DFT results

[r2SCAN] MnCo₅Ga₂ (P4/mmm, #123): largest atomic moment = 3.26 μB, magnetisation = 1.29 T, size of the spin polarisation at Fermi level = 4 %, lead of parallel spins over the best other order = 103 meV per magnetic atom
[r2SCAN+rVV10] Sr₂MnSn₂O₈ (C2/m, #12): largest atomic moment = 2.55 μB, magnetisation = 0.00 T, lead of parallel spins over the best other order = -9 meV per magnetic atom
[r2SCAN+U] Mn₆AuAs₇O₂₄ (P2₁/m, #11): largest atomic moment = 4.24 μB, magnetisation = 0.00 T, lead of parallel spins over the best other order = -6 meV per magnetic atom
[r2SCAN] EuIr₄In₂Ge₄ (I4̄2m, #121): largest atomic moment = 6.80 μB, magnetisation = 0.00 T, lead of parallel spins over the best other order = -5 meV per magnetic atom
[r2SCAN] ordered V₃Sb₀.₂P₁₂.₈ (C2, #5): largest atomic moment = 1.72 μB, magnetisation = 0.00 T
[r2SCAN] Li₂₄CoNb₇O₂₈ (P1, #1): largest atomic moment = 2.48 μB, magnetisation = 0.00 T, lead of parallel spins over the best other order = -1 meV per magnetic atom
[r2SCAN] Hf₂Cu₂In (P4₂/mnm, #136) (remark: the magnetic order is undecided): largest atomic moment = 0.11 μB, magnetisation = 0.06 T, size of the spin polarisation at Fermi level = 20 %, lead of parallel spins over the best other order = 2 meV per magnetic atom
[r2SCAN] Ti₂FeIrSb₂ (R3m, #160) (remark: the magnetic order is undecided): largest atomic moment = 1.90 μB, magnetisation = 0.10 T, size of the spin polarisation at Fermi level = 83 %, lead of parallel spins over the best other order = 0.0 meV per magnetic atom
[r2SCAN] Ta2N3 (Ia-3) (remark: the magnetic order is undecided): largest atomic moment = 0.12 μB, magnetisation = 0.06 T, size of the spin polarisation at Fermi level = 13 %
[r2SCAN+U+rVV10] Fe₂Al₂Se₅ (Cm, #8): largest atomic moment = 3.53 μB, magnetisation = 0.00 T, lead of parallel spins over the best other order = -46 meV per magnetic atom
[r2SCAN] Zr2Ni3Rh3 (Pmmm): largest atomic moment = 0.55 μB, magnetisation = 0.19 T, size of the spin polarisation at Fermi level = 44 %, lead of parallel spins over the best other order = 50 meV per magnetic atom
[r2SCAN+rVV10] GdNi₂Ga (Pmma, #51) (remark: the magnetic order is undecided): largest atomic moment = 7.04 μB, magnetisation = 1.30 T, size of the spin polarisation at Fermi level = 17 %, lead of parallel spins over the best other order = 0.0 meV per magnetic atom
[r2SCAN] ZnMo₂O₄ (Ima2, #46): largest atomic moment = 0.66 μB, magnetisation = 0.00 T, size of the spin polarisation at Fermi level = 0.00 %
[r2SCAN] CaFe2O4-type NaRh₂O₄ (remark: the magnetic order is undecided): largest atomic moment = 0.27 μB, magnetisation = 0.16 T, size of the spin polarisation at Fermi level = 44 %, lead of parallel spins over the best other order = 2 meV per magnetic atom
[r2SCAN+rVV10] Mn₂CoB₂ (Cmmm, #65): largest atomic moment = 2.69 μB, magnetisation = 1.77 T, size of the spin polarisation at Fermi level = 52 %, lead of parallel spins over the best other order = 52 meV per magnetic atom
[r2SCAN] FeAlSi (I4mm, #107) (remark: the magnetic order is undecided): largest atomic moment = 1.31 μB, magnetisation = 0.00 T, size of the spin polarisation at Fermi level = 0.00 %, lead of parallel spins over the best other order = -4 meV per magnetic atom
[r2SCAN] LaNiB₃O₇ (Cmme, #67): largest atomic moment = 1.63 μB, magnetisation = 0.00 T, lead of parallel spins over the best other order = -8 meV per magnetic atom
[r2SCAN] gadolinium gallium garnet (Gd₃Ga₅O₁₂) (remark: the magnetic order is undecided): largest atomic moment = 6.88 μB, magnetisation = 0.00 T, lead of parallel spins over the best other order = -1 meV per magnetic atom
[r2SCAN+U] YTi₂O₅ (Pmn2₁, #31): largest atomic moment = 0.59 μB, magnetisation = 0.00 T
[r2SCAN] Ti2TaTl (P4/mmm): largest atomic moment = 0.54 μB, magnetisation = 0.00 T, size of the spin polarisation at Fermi level = 0.00 %, lead of parallel spins over the best other order = -6 meV per magnetic atom
[r2SCAN] Y₄MgS₂ (Cmcm, #63) (remark: the magnetic order is undecided): largest atomic moment = 0.05 μB, magnetisation = 0.03 T, size of the spin polarisation at Fermi level = 0.00 %
[r2SCAN+U] Ca₄Mn₃SbO₁₂ (P1̄, #2): largest atomic moment = 3.09 μB, magnetisation = 0.53 T, size of the spin polarisation at Fermi level = 100 %, lead of parallel spins over the best other order = 23 meV per magnetic atom
[r2SCAN] MnCoRu₁₄ (P4/mmm, #123): largest atomic moment = 3.22 μB, magnetisation = 0.00 T, size of the spin polarisation at Fermi level = 0.00 %, lead of parallel spins over the best other order = -14 meV per magnetic atom
[r2SCAN] Ni₂Be (I4/mmm, #139) (remark: the magnetic order is undecided): largest atomic moment = 0.19 μB, magnetisation = 0.00 T, size of the spin polarisation at Fermi level = 0.00 %, lead of parallel spins over the best other order = -1 meV per magnetic atom